Calculated properties

| crystal | space group | system | theory | remark | result |
|---|---|---|---|---|---|
| baddeleyite-type hafnium oxide | - | Cr_Hf, spin magnetic moments of 1 and 2 μB in charge states +1 and 0, respectively | HSE06 | such values missed their lab check | energy released on relaxing charge state +1 from the equilibrium geometry of charge state 0 to its own 1.03 eV; Huang–Rhys factor S for relaxation in charge state +1 from the geometry of charge state 0 29; effective phonon energy ħΩ in charge state +1, along the +1/0 configuration coordinate 29 meV; energy released on relaxing charge state 0 from the equilibrium geometry of charge state +1 to its own 1.26 eV; Huang–Rhys factor S for relaxation in charge state 0 from the geometry of charge state +1 38; effective phonon energy ħΩ in charge state 0, along the +1/0 configuration coordinate 29 meV |
| beta-Ga2O3 | C2/m | Tc on Ga's site, on the Ga site with 6 O neighbours at a mean 2.00 Å, net spin 1 μB at charge +3 and 2 μB at charge +2, in a metastable form at charge +3 | r2SCAN | one charge would lose its carrier to a band; from an extrapolated curve; such values missed their lab check | energy released on relaxing charge state +3 from the equilibrium geometry of charge state +2 to its own 0.67 eV; Huang–Rhys factor S for relaxation in charge state +3 from the geometry of charge state +2 16 |
| wurtzite gallium nitride | - | O_i, M_tot = 1 μ_B at q = -1, M_tot = 0 μ_B at q = -2, metastable state at q = -2 | r2SCAN | one charge is never the lowest (negative U); such values missed their lab check | energy released on relaxing charge state -1 from the equilibrium geometry of charge state -2 to its own 1.03 eV; Huang–Rhys factor S for relaxation in charge state -1 from the geometry of charge state -2 28; effective phonon energy ħΩ in charge state -1, along the -1/-2 configuration coordinate 34 meV; energy released on relaxing charge state -2 from the equilibrium geometry of charge state -1 to its own 1.26 eV; Huang–Rhys factor S for relaxation in charge state -2 from the geometry of charge state -1 32; effective phonon energy ħΩ in charge state -2, along the -1/-2 configuration coordinate 36 meV |
| hafnium silicate (HfSiO4) | I41/amd | V_O, spin magnetic moments of 0 and 1 μB in charge states +2 and +1, respectively | DD-r2SCAN | one charge is never the lowest (negative U); such values missed their lab check | energy released on relaxing charge state +2 from the equilibrium geometry of charge state +1 to its own 2.77 eV; energy released on relaxing charge state +1 from the equilibrium geometry of charge state +2 to its own 2.22 eV |
| α-alumina | - | Ru_Al, spin magnetic moments of 0 and 1 μB in charge states -1 and -2, respectively | DD-r2SCAN | one charge is never the lowest (negative U); such values missed their lab check | energy released on relaxing charge state -1 from the equilibrium geometry of charge state -2 to its own 1.77 eV; Huang–Rhys factor S for relaxation in charge state -1 from the geometry of charge state -2 24; effective phonon energy ħΩ in charge state -1, along the -1/-2 configuration coordinate 66 meV; energy released on relaxing charge state -2 from the equilibrium geometry of charge state -1 to its own 1.75 eV; Huang–Rhys factor S for relaxation in charge state -2 from the geometry of charge state -1 26; effective phonon energy ħΩ in charge state -2, along the -1/-2 configuration coordinate 60 meV |
| β-silicon nitride | - | Sb_Si, M_tot = 1 μ_B at q = 0, M_tot = 0 μ_B at q = -1, metastable state at q = 0 | DD-r2SCAN | it has rearranged away from the named sites; one charge is never the lowest (negative U); such values missed their lab check | energy released on relaxing charge state 0 from the equilibrium geometry of charge state -1 to its own 0.95 eV; Huang–Rhys factor S for relaxation in charge state 0 from the geometry of charge state -1 12; effective phonon energy ħΩ in charge state 0, along the 0/-1 configuration coordinate 69 meV; energy released on relaxing charge state -1 from the equilibrium geometry of charge state 0 to its own 1.01 eV; Huang–Rhys factor S for relaxation in charge state -1 from the geometry of charge state 0 12; effective phonon energy ħΩ in charge state -1, along the 0/-1 configuration coordinate 77 meV |
| diamond cubic silicon | Fd-3m | Mg_Si, spin magnetic moments of 3 and 2 μB in charge states +1 and 0, respectively | HSE06 | the spin is unsure; such values missed their lab check | energy released on relaxing charge state +1 from the equilibrium geometry of charge state 0 to its own 0.13 eV; Huang–Rhys factor S for relaxation in charge state +1 from the geometry of charge state 0 5.3; effective phonon energy ħΩ in charge state +1, along the +1/0 configuration coordinate 25 meV; energy released on relaxing charge state 0 from the equilibrium geometry of charge state +1 to its own 0.14 eV; Huang–Rhys factor S for relaxation in charge state 0 from the geometry of charge state +1 5.2; effective phonon energy ħΩ in charge state 0, along the +1/0 configuration coordinate 27 meV |
| zinc-blende SiGe | F-43m | V_Ge, alloy with ordered site occupancy, spin-only moment 0 μ_B at charge state 0, 1 μ_B at charge state -1 | DD-r2SCAN | the same atoms are lower as another defect; the spin is unsure; such values missed their lab check | energy released on relaxing charge state 0 from the equilibrium geometry of charge state -1 to its own 0.13 eV; Huang–Rhys factor S for relaxation in charge state 0 from the geometry of charge state -1 13; effective phonon energy ħΩ in charge state 0, along the 0/-1 configuration coordinate 10 meV; energy released on relaxing charge state -1 from the equilibrium geometry of charge state 0 to its own 0.17 eV; Huang–Rhys factor S for relaxation in charge state -1 from the geometry of charge state 0 15; effective phonon energy ħΩ in charge state -1, along the 0/-1 configuration coordinate 12 meV |
| HZO (HfZrO4) | Pc | Mn_Hf, spin magnetic moments of 4 and 5 μB in charge states -1 and -2, respectively | HSE06 | such values missed their lab check | energy released on relaxing charge state -1 from the equilibrium geometry of charge state -2 to its own 1.39 eV; Huang–Rhys factor S for relaxation in charge state -1 from the geometry of charge state -2 32; effective phonon energy ħΩ in charge state -1, along the -1/-2 configuration coordinate 39 meV; energy released on relaxing charge state -2 from the equilibrium geometry of charge state -1 to its own 1.54 eV; Huang–Rhys factor S for relaxation in charge state -2 from the geometry of charge state -1 39; effective phonon energy ħΩ in charge state -2, along the -1/-2 configuration coordinate 35 meV |
| InGaZnO4 | P2/m | Al on Ga's site next to a vacancy of O, with its cations ordered, on the O site with 1 Ga + 3 In neighbours at a mean 2.15 Å, net spin 1 μB at charge +1 and 0 μB at charge 0, in a metastable form at charge 0 | HISS | one charge is never the lowest (negative U); the pair isn't bound at some charges; such values missed their lab check | energy released on relaxing charge state +1 from the equilibrium geometry of charge state 0 to its own 1.15 eV; Huang–Rhys factor S for relaxation in charge state +1 from the geometry of charge state 0 48; effective phonon energy ħΩ in charge state +1, along the +1/0 configuration coordinate 20 meV; energy released on relaxing charge state 0 from the equilibrium geometry of charge state +1 to its own 0.87 eV; Huang–Rhys factor S for relaxation in charge state 0 from the geometry of charge state +1 33; effective phonon energy ħΩ in charge state 0, along the +1/0 configuration coordinate 21 meV |
| wurtzite aluminum nitride | P63mc | V_N, spin magnetic moments of 1 and 0 μB in charge states +2 and +1, respectively | HSE06 | such values missed their lab check | energy released on relaxing charge state +2 from the equilibrium geometry of charge state +1 to its own 1.06 eV; Huang–Rhys factor S for relaxation in charge state +2 from the geometry of charge state +1 31; effective phonon energy ħΩ in charge state +2, along the +2/+1 configuration coordinate 30 meV; energy released on relaxing charge state +1 from the equilibrium geometry of charge state +2 to its own 1.23 eV; Huang–Rhys factor S for relaxation in charge state +1 from the geometry of charge state +2 28; effective phonon energy ħΩ in charge state +1, along the +2/+1 configuration coordinate 39 meV |
| sinoite (disilicon dinitride oxide) | - | H_i, spin magnetic moments of 1 and 0 μB in charge states 0 and -1, respectively | r2SCAN | one charge is never the lowest (negative U); such values missed their lab check | energy released on relaxing charge state 0 from the equilibrium geometry of charge state -1 to its own 2.08 eV; energy released on relaxing charge state -1 from the equilibrium geometry of charge state 0 to its own 2.40 eV |
| 4H-SiC | P63mc | interstitial B, net spin 1 μB at charge 0 and 0 μB at charge -1 | HSE06 | one charge is never the lowest (negative U); such values missed their lab check | energy released on relaxing charge state 0 from the equilibrium geometry of charge state -1 to its own 0.71 eV; Huang–Rhys factor S for relaxation in charge state 0 from the geometry of charge state -1 18; effective phonon energy ħΩ in charge state 0, along the 0/-1 configuration coordinate 35 meV; energy released on relaxing charge state -1 from the equilibrium geometry of charge state 0 to its own 0.93 eV; Huang–Rhys factor S for relaxation in charge state -1 from the geometry of charge state 0 14; effective phonon energy ħΩ in charge state -1, along the 0/-1 configuration coordinate 65 meV |
| bixbyite indium oxide | - | Al_In, In site surrounded by 6 O atoms averaging 2.19 Å away, m_tot(q = +1) = 1 μB, m_tot(q = 0) = 0 μB, q = 0 not in its ground-state configuration | HISS | such values missed their lab check | energy released on relaxing charge state +1 from the equilibrium geometry of charge state 0 to its own 1.21 eV; Huang–Rhys factor S for relaxation in charge state +1 from the geometry of charge state 0 36; effective phonon energy ħΩ in charge state +1, along the +1/0 configuration coordinate 30 meV; energy released on relaxing charge state 0 from the equilibrium geometry of charge state +1 to its own 1.62 eV; Huang–Rhys factor S for relaxation in charge state 0 from the geometry of charge state +1 41; effective phonon energy ħΩ in charge state 0, along the +1/0 configuration coordinate 37 meV |
| alpha-quartz silica | - | S_O–V_O center, spin magnetic moments of 0 and 1 μB in charge states 0 and -1, respectively | r2SCAN | the same atoms are lower as another defect; such values missed their lab check | energy released on relaxing charge state 0 from the equilibrium geometry of charge state -1 to its own 1.73 eV; Huang–Rhys factor S for relaxation in charge state 0 from the geometry of charge state -1 58; effective phonon energy ħΩ in charge state 0, along the 0/-1 configuration coordinate 25 meV; effective phonon energy ħΩ in charge state -1, along the 0/-1 configuration coordinate 26 meV; emission FWHM at 0 K for hole capture in charge state -1 0.64 eV |
| diamond-cubic germanium | Fd-3m | Rh_Ge, spin magnetic moments of 0 and 1 μB in charge states +1 and 0, respectively | HSE06 | such values missed their lab check | energy released on relaxing charge state +1 from the equilibrium geometry of charge state 0 to its own 0.13 eV; Huang–Rhys factor S for relaxation in charge state +1 from the geometry of charge state 0 13; effective phonon energy ħΩ in charge state +1, along the +1/0 configuration coordinate 11 meV; energy released on relaxing charge state 0 from the equilibrium geometry of charge state +1 to its own 0.08 eV; Huang–Rhys factor S for relaxation in charge state 0 from the geometry of charge state +1 7.5; effective phonon energy ħΩ in charge state 0, along the +1/0 configuration coordinate 10 meV |